First-principles data

amorphous SiO2 with 4.1 OH per nm², carrying the product of O-H* + Mo(C6H6)2 → O-Mo(C6H6)(C6H6·H)*, reaction Mo(C6H6)(C6H6·H)* + H2 → MoH(C6H6)(C6H6·H)* + H* (with that H on an atom that held the fragment, and then MoC12H14 leaves to the gas), 1.45 nm² supercell, gas pressure 10 Pa | transition-state theory on rev-vdW-DF2//r2SCAN+rVV10 (remark: not checked against measurements; one patch of a glass that a learned potential made; the precursor's own reaction is doubtful; the slab has a lower form; with estimated vibrations) | Ea for desorption of the gaseous product (Arrhenius, 250 °C): 1.19 eV | log10[k_des(product) (s⁻¹)] at 250 °C: 7.8
amorphous HfO2 with 6.7 OH per nm², reaction OH* + toluidine → C7H8N* + H2O (toluidine = p-toluidine), 1.19 nm² cell, gas at 10 Pa | transition-state theory on rev-vdW-DF2//r2SCAN+rVV10 (remark: not checked against measurements; one patch of a glass that a learned potential made; with estimated vibrations) | Ea for desorption of the gaseous product (Arrhenius, 250 °C): 0.83 eV | log10[k_des(product) (s⁻¹)] at 250 °C: 8.7
a-Al2O3 slab with 7.2 surface OH per nm², reaction O-H* + HfCpCl3 → O-Hf(C5H5)Cl2* + HCl (HfCpCl3 = trichloro(cyclopentadienyl)hafnium), 1.11 nm² supercell, gas pressure 10 Pa | transition-state theory on rev-vdW-DF2//r2SCAN+rVV10 (remark: not checked against measurements; one patch of a glass that a learned potential made; other bonds change too; the slab has a lower form; with estimated vibrations) | Ea for desorption of the gaseous product (Arrhenius, 250 °C): 0.45 eV | log10[k_des(product) (s⁻¹)] at 250 °C: 10.9
amorphous Si3N4 with 4.3×10¹⁴ cm⁻² NH2 and 4.3×10¹⁴ cm⁻² NH, reaction [C5H7O2]* + Ru(dmbd)(CO)3 → [C5H7O2]Ru(dmbd)(CO)2* + CO (Ru(dmbd)(CO)3 = tricarbonyl(2,3-dimethylbutadiene)ruthenium) at a full inhibitor layer of acetylacetone (enol) (bound by Hacac + NH2* → C5H7O2* + NH3; 3.4 per nm²), 1.16 nm² supercell, gas pressure 10 Pa | transition-state theory on r2SCAN+rVV10 (remark: not checked against measurements; its edge-sharing tetrahedra may be unusually reactive; one patch of a glass that a learned potential made; the slab has a lower form; with estimated vibrations) | Ea for desorption of the gaseous product (Arrhenius, 250 °C): 0.21 eV | log10 of the pre-exponential factor for product desorption in s⁻¹ at 250 °C: 12.6 | log10[k_des(product) (s⁻¹)] at 250 °C: 10.6